NiAs-type ScTe [P63/mmc] | HSE06 hybrid DFT (remark: doubtful) | ⟨vF⟩: 4.533 10⁵ m/s
cubic Hf-Pd-Cu-In compound HfPdCuIn [F4̄3m] | WC | volume per atom: 16.6 Å^3/atom